{"compound": "SiH3(NMe2) adsorbed on α-cristobalite SiO2(101) with 4.9 F per nm²", "system": "molecular adsorption, coverage 0.61 nm⁻²", "method": "r²SCAN+rVV10", "nearest nonbonded approach of adsorbate Si to surface F [angstrom]": 3.35}